Simulation summary

When Pt3Te2 (R32) is calculated with WC, the N(E) within ~0.2 eV of EF is 0.321 states/eV per atom. When Ti2V2CN3 (Cmmm) (+1.2% uniaxial strain along [001]) is calculated with AM05, the N(E) within ~0.2 eV of EF is 0.501 states/eV per atom. When monoclinic Pd3Ni7 (C2/m) is calculated with DFT-PBEsol, the N(E) within ~0.2 eV of EF is 1.628 states/eV per atom, the spin polarisation near the Fermi level is -78.43 % and the maximum site-projected spin moment is 0.751 μB. When Sr2Zn3Ga4Si (P-4m2) is calculated with DFT-PBEsol, the N(E) within ~0.2 eV of EF is 0.293 states/eV per atom. When beta-WB (+1.6% uniaxial deformation along [010]) is calculated with DFT (LDA), the N(E) within ~0.2 eV of EF is 0.420 states/eV per atom and the ⟨vF⟩ is 6.453 10⁵ m/s. When FeCo3Ni (P21/m) is calculated with DFT-HSE06, the N(E) within ~0.2 eV of EF is 0.381 states/eV per atom, the spin polarisation near the Fermi level is -51.61 % and the maximum site-projected spin moment is 3.216 μB. When tetragonal PdIrSi2 (P4mm) is calculated with DFT-PBEsol, the N(E) within ~0.2 eV of EF is 0.366 states/eV per atom, the ⟨vF⟩ is 5.258 10⁵ m/s, the second-order elastic constant C11 is 210.8 GPa, the second-order elastic constant C12 is 240.1 GPa, the second-order elastic constant C13 is 161.8 GPa and the second-order elastic constant C33 is 371.5 GPa. We ran vdW-DF3-opt1 on rutile-type TaO2 and found that its N(E) within ~0.2 eV of EF is 0.385 states/eV per atom. When rhombohedral CoNi (R-3m) is calculated with PBEsol+SOC, the N(E) within ~0.2 eV of EF is 1.119 states/eV per atom, the maximum site-projected spin moment is 1.625 μB and the maximum magnitude of the site-projected orbital moment is 0.068 μB. Measurements on CoNi (Fm-3m) find an ordered moment of 1.8 μB (for Co, neutron diffraction). We ran v2-sregTM on tetragonal Ni5TlAs (P4/mmm) and found that its N(E) within ~0.2 eV of EF is 0.249 states/eV per atom. When cubic MoAg (Pm-3m) is calculated with DFT-HSE06, the N(E) within ~0.2 eV of EF is 0.855 states/eV per atom and the ⟨vF⟩ is 6.175 10⁵ m/s. When orthorhombic MnRuZn4 (Immm) is calculated with optB88-vdW (remark: not the ground state), the N(E) within ~0.2 eV of EF is 0.383 states/eV per atom, the spin polarisation near the Fermi level is -12.71 % and the maximum site-projected spin moment is 3.501 μB. We ran BEEF-vdW on rhombohedral InB4N2As3 (R3m) (in the unit cell of InB4N2P3) and found that its N(E) within ~0.2 eV of EF is 0.130 states/eV per atom. We ran vdW-DF3-opt1 on SrCaP4 (C2) (at 1 GPa) (remark: doubtful: the k-mesh, or the interpolation on it, may be too coarse) and found that its N(E) within ~0.2 eV of EF is 0.280 states/eV per atom. We ran r2SCAN+rVV10 on orthorhombic Sr2CrO3H (Immm) (remark: not the ground state) and found that its N(E) within ~0.2 eV of EF is 0.117 states/eV per atom, its spin polarisation near the Fermi level is 100 % and its maximum site-projected spin moment is 2.771 μB. We ran WC on W (Im-3m) (-1.5% uniaxial strain along [111]) and found that its N(E) within ~0.2 eV of EF is 0.462 states/eV per atom, its ⟨vF⟩ is 8.072 10⁵ m/s, its strain energy is 4.924 meV atom⁻¹ and its σ (uniaxial, tension positive) is -6.499 GPa. When orthorhombic SnGeCSi5 (P222) (+1.5% uniaxial deformation along [001]) is calculated with DFT-HSE06, the N(E) within ~0.2 eV of EF is 0.049 states/eV per atom. We ran DFT-r2SCAN on tetragonal UAuSb2 (P4/nmm) (remark: not the ground state) and found that its N(E) within ~0.2 eV of EF is 0.891 states/eV per atom, its spin polarisation near the Fermi level is 81.14 % and its maximum site-projected spin moment is 2.433 μB. When orthorhombic La2AgAuIn4 (Amm2) is calculated with DFT-PBEsol, the N(E) within ~0.2 eV of EF is 0.451 states/eV per atom, the isotropic shear modulus μ (Hill approximation) is 33.54 GPa, the isotropic Young's modulus in the Voigt–Reuss–Hill (VRH) scheme is 87.46 GPa, the Poisson's ratio from the Hill-averaged bulk and shear moduli is 0.304, the longitudinal sound speed in the polycrystalline material is 3.636 km s⁻¹ and the aggregate shear-wave velocity VS is 1.931 km s⁻¹. When tetragonal LuPt2Al2 (P4/nmm) is calculated with r2SCAN+SOC (remark: doubtful), the N(E) within ~0.2 eV of EF is 0.425 states/eV per atom. We ran DFT-PBEsol on RuNiCu (Imm2) (at 10 GPa) and found that its N(E) within ~0.2 eV of EF is 1.421 states/eV per atom and its ⟨vF⟩ is 2.135 10⁵ m/s. We ran DFT-r2SCAN on rhombohedral CaPt4In2Sn (R-3m) (in the unit cell of CaAu4In2Sn) (remark: doubtful) and found that its N(E) within ~0.2 eV of EF is 0.362 states/eV per atom. When Ti3C2N (Immm) (at 9 GPa) is calculated with DFT (LDA), the N(E) within ~0.2 eV of EF is 0.262 states/eV per atom. When cubic CoPt7 (Fm-3m) (-1% equibiaxial strain in (001)) is calculated with DFT (LDA) (remark: doubtful), the N(E) within ~0.2 eV of EF is 1.425 states/eV per atom and the magnetocrystalline anisotropy per atom (positive favours an easy axis over an easy plane) is 0.012 meV atom⁻¹.